NbMoN [P4/nmm]; DFT (r2SCAN); crystallographic density Dx: 9.04 g/cm3; signed distance to the hull of all other phases (positive above): -11 meV/atom; electronic DOS g(EF): 0.271 per eV per atom
trititanium tetranitride [I4/mmm]; DFT (r2SCAN); crystallographic density Dx: 4.60 g/cm3; electronic DOS g(EF): 0.205 per eV per atom
alpha-anhydrous cadmium sulfate; DFT (r2SCAN); crystallographic density Dx: 4.71 g/cm3; signed distance to the hull of all other phases (positive above): -92 meV/atom; cohesive energy per atom: 4.10 eV atom⁻¹ [expt.: density 4.69 g/cm³ (293 K)]
orthorhombic BaF2 [Pnma]; r2SCAN+rVV10; crystallographic density Dx: 5.54 g/cm3; signed distance to the hull of all other phases (positive above): -831 meV/atom; cohesive energy per atom: 5.55 eV atom⁻¹ [expt.: density 5.409 g/cm³ (orthorhombic); BaF2 (Fm-3m): cohesive energy 5.31 eV per atom (heats of formation)]
potassium dicyanamide [P-6], ISPIN = 1; DFT (r2SCAN); crystallographic density Dx: 1.61 g/cm3; cohesive energy per atom: 5.32 eV atom⁻¹
BiK3Se3 [R3m]; DFT-PBE; crystallographic density Dx: 3.33 g/cm3; cohesive energy per atom: 2.75 eV atom⁻¹
BGa3H16Li4 [Cm]; DFT (r2SCAN); crystallographic density Dx: 1.74 g/cm3; signed distance to the hull of all other phases (positive above): 30 meV/atom; cohesive energy per atom: 2.62 eV atom⁻¹
CN3U4 [Pm-3m]; DFT (r2SCAN); crystallographic density Dx: 13.91 g/cm3; signed distance to the hull of all other phases (positive above): -7 meV/atom; cohesive energy per atom: 6.69 eV atom⁻¹; electronic DOS g(EF): 0.34 per eV per atom
Be2BrN [Pna21]; DFT-PBE; crystallographic density Dx: 3.75 g/cm3; signed distance to the hull of all other phases (positive above): 235 meV/atom; cohesive energy per atom: 4.35 eV atom⁻¹
Be4N4NaY [I4/mcm]; DFT (r2SCAN); crystallographic density Dx: 3.19 g/cm3; signed distance to the hull of all other phases (positive above): 24 meV/atom; cohesive energy per atom: 5.16 eV atom⁻¹
F6MnPa [Fm-3m]; r2SCAN+U; crystallographic density Dx: 4.14 g/cm3; signed distance to the hull of all other phases (positive above): 33 meV/atom
AgS3I [Pmna]; r2SCAN+rVV10; crystallographic density Dx: 4.31 g/cm3; cohesive energy per atom: 2.85 eV atom⁻¹
Ni2CoSe3 [P63/mcm]; r2SCAN+rVV10; crystallographic density Dx: 7.27 g/cm3; signed distance to the hull of all other phases (positive above): 47 meV/atom; cohesive energy per atom: 4.12 eV atom⁻¹; electronic DOS g(EF): 0.36 per eV per atom
molybdic anhydride [P1], ISPIN = 1; r2SCAN+rVV10; crystallographic density Dx: 4.38 g/cm3; cohesive energy per atom: 5.67 eV atom⁻¹ [expt.: MoO3 (Pnma): density 4.7 g/cm³ (given as relative density); MoO3 (rhombic, Pnma): cohesive energy 5.5367 eV per atom (0 K)]
alpha-ruthenium tetraphosphide; DFT (r2SCAN); crystallographic density Dx: 4.82 g/cm3; signed distance to the hull of all other phases (positive above): 17 meV/atom; cohesive energy per atom: 4.48 eV atom⁻¹ [expt.: density 4.86 g/cm³ (r (CdP4 type), 298 K, X-ray density)]
Li2Ni3P3 [P4/nmm]; DFT (r2SCAN); crystallographic density Dx: 4.54 g/cm3; signed distance to the hull of all other phases (positive above): 24 meV/atom; cohesive energy per atom: 4.06 eV atom⁻¹; electronic DOS g(EF): 0.55 per eV per atom